Simulation summary

reaction Ni(dmap)2* → Ni(CH3N(CH3)CH2C(CH3)O)(dmap)* + H* on Al/Ni-terminated NiAl(110) precovered with 4.9 Al(CH3) per nm², 1.64 nm² cell, dmap: 1-dimethylamino-2-propoxide
functional: rev-vdW-DF2
remark: the barrier may be too high, as the path starts above the reactants' lowest state
C-H distance in the transition state (breaking bond): 2.05 Å
magnitude of the transition state's imaginary frequency (rigid slab): 129 cm-1
net Bader charge on the adsorbate in the transition state: 0.24 e
zero-point correction to the forward barrier: -0.20 eV

the transition state of the gas-phase oxidative addition Ru(dmbd)(CO)2 + PH3 → RuH(dmbd)(PH2)(CO)2, singlet path, step 2 of 2; dmbd: 2,3-dimethylbutadiene
functional: ωB97X-D3(BJ)
magnitude of the imaginary frequency: 226 cm-1
total Hirshfeld charge on the first reactant's atoms: 0.17 e

P21/c monoclinic ZrO₂ with 3.12% La and 3.12% Sc cation-site substitution and 1.56% compensating O-site vacancies, fully relaxed, single Zr₃₀LaScO₆₃ SQS
functional: LDA
remark: not checked against measurements
mean optical permittivity: 5.26

otherwise H-covered diamond(110), reaction C2H4(g) → C2H4* (addition to dangling bonds; one C atom bonds to the bare site) at a bare C atom, a neighbouring C bears H, 1.07 nm² cell
functional: transition-state theory on r2SCAN+rVV10
remark: this method missed its lab check on barriers
log10 of the rate of crossing the barrier in s⁻¹ (from the gas at 1 Torr, per free site, 700 °C): -0.1
log10 of the rate of crossing the barrier in s⁻¹ (from the gas at 1 Torr, per free site, 900 °C): 0.3
log10 of the rate of crossing the barrier in s⁻¹ (from the gas at 1 Torr, per free site, 1100 °C): 0.6

Pt2Al3 (P-3m1), free-standing 1.9 nm thick (10-10) film, 16 atomic layers, both faces Al-terminated, 300 K, current along [1-210]
functional: PBEsol + non-self-consistent spin-orbit coupling on rescaled r2SCAN geometries
remark: not checked against measurements
ballistic conductance per width: 9.23 G₀/nm
ballistic conductance per cross-sectional area: 0.378 ×10¹⁵ S/m²
ratio to the bulk's ballistic conductance per area: 0.790
ratio to the bulk's conductivity (at the same constant relaxation time): 0.720

a free-standing (111) film of 6 cation layers cut from monoclinic (P21/c) ZrO2, bare, doped with 1 La for Zr and 1 interstitial H per 49 Å² cell, dopants in the middle layers
functional: r2SCAN+rVV10
remark: not checked against measurements
mean effective coordination number of La: 6.7
mean bond length of La: 2.375 Å
mean Bader charge of La: 2.15 e
shortest distance from La to H: 3.99 Å
mean change in the bond vectors far from the dopants: 0.04 Å

elementary step Ir(hfac)(CO)₂* → Ir(hfac)(CO)* + CO* on B-precovered Ir(111) (23.0 B/nm²), 1.61 nm² cell, hfac: hexafluoroacetylacetonate
functional: RPBE//rev-vdW-DF2
remark: the layer has a lower arrangement that the search missed; the surface itself rearranges; the layer rearranges into a higher form than its reference, and a lower one may exist; the search may have missed a lower arrangement of the layer
energy of the transition state relative to the gas-phase reactant: -0.01 eV
energy of the transition state less that on the clean surface, both relative to the gas: -0.17 eV

diamond-cubic Ge, substitutional Pd dopant, net spin moment: 1 μB for charge -1, 0 μB for charge -2
functional: r2SCAN
remark: the spin is unsure; one charge would lose its carrier to a band; this method missed its lab check
transition level above valence band (-1/-2): 0.54 eV
transition level below conduction band (-1/-2): -0.09 eV

monoclinic ZrO₂ (P2₁/c, no. 14), Cu dopant on a Zr site, net spin moment: 0 μB for charge -1, 1 μB for charge -2
functional: DD-r2SCAN
remark: the spin is unsure
transition level above valence band (-1/-2): 1.67 eV
transition level below conduction band (-1/-2): 4.34 eV

clean β-Ga₂O₃(010) slab, C atom (bonded to 2 C and O) of intact adsorbed hexafluoroacetylacetone (enol), surface coverage 0.73 nm⁻²
functional: r2SCAN on r2SCAN+rVV10 geometries
remark: the surface is metastable, as it has a lower form; at best metastable, as a reacted form is lower; a bond of the surface opens
Bader charge of C (ground state): 0.38 e
Bader charge of C (with the core hole, counting its charge): -0.56 e
adsorbate's gain of Bader electrons with the core hole (which overstates the charge transfer): 0.26

wurtzite GaN, Ta dopant on a Ga site, charge +1, spin 1/2, about Cs symmetry, nucleus: Ga with 4 N at 1.92 to 1.96 Å, 3.27 Å from the atom with the most spin, mean of 2 alike
functional: HSE06
remark: the isotropic part lacks core polarization
principal ⁶⁹Ga hyperfine value (smallest in size): 127 MHz
principal ⁶⁹Ga hyperfine value (middle in size): 127 MHz
principal ⁶⁹Ga hyperfine value (largest in size): 142 MHz

hydroxylated monoclinic HfO2(001), with 7.6 bridging OH per nm², surface O atom (bonded to 2 Hf, and to Cl of the adsorbate; level with the adsorbate-free surface's top heavy atom) beside reacted ClF3 (split into ClF2 (on Hf and O) and F (on Hf)), coverage 0.95 per nm²
functional: r2SCAN ΔSCF on r2SCAN+rVV10 geometries
remark: its lab check passed, but had no case like this; other products may be lower; less sure, as electrons probably drifted into a level that the hole pulls down
core-level O 1s binding energy (from the vacuum level of the adsorbate-free surface, calibrated to one measured line): 538.83 eV
core-level O 1s binding-energy shift (relative to the substrate's own line): 3.53 eV
final-state (screening) part of the O 1s shift (relative to the substrate's own line): 0.66 eV

amorphous oxide of Ga and Zn in the atomic ratio 5:1, O atom (bonded to 3 Ga; 2.83 Å from the defect) at interstitial H (charge +1; as a hydroxyl; nearest metals Ga at 2.3 Å, Ga at 2.4 Å, Ga at 2.6 Å, Zn at 2.6 Å and Ga at 3.1 Å)
functional: LAK on r2SCAN geometries
remark: such values missed their lab check; a learned potential made the glass
quadrupole coupling C_Q of ¹⁷O: 5.34 MHz

gaseous Ti(NMe2)2(OH), name: bis(dimethylamido)(hydroxo)titanium
functional: G0W0@ωB97X-D3(BJ)//ωB97X-D3(BJ)
remark: not checked against measurements
binding energy of occupied level 19 (counted from the highest, with levels of like energy grouped): 29.4 eV

orthorhombic molybdenum cobalt boride (MoCo₂B₄) (Immm, no. 71), orientation-averaged, single crystal, diffuse surface scattering (p = 0)
functional: r2SCAN+SOC + a Boltzmann size-effect model
remark: not checked against measurements; its bulk resistivity comes from a calculation that missed its lab check
thin-film resistivity at 295 K (5 nm thick): 27.2 μΩ cm
thin-film resistivity at 295 K (10 nm thick): 19.9 μΩ cm
thin-film resistivity at 295 K (20 nm thick): 15.8 μΩ cm
thin-film resistivity at 295 K (50 nm thick): 13.3 μΩ cm

freestanding (101)-oriented Hf₀.₅Zr₀.₅O₂ thin film 8 cation layers thick, cut from the ferroelectric orthorhombic Pca2_1 phase, polar c axis, alternating Hf and Zr planes, 3 O adsorbed as peroxide on each surface per 37 Å² cell
functional: r2SCAN+rVV10
remark: not checked against measurements
energy of the crystal that it was cut from relative to the bulk monoclinic (P21/c) phase: 38.7 meV per cation
vacuum level at the polarization's positive face minus that at its negative face: -1.91 eV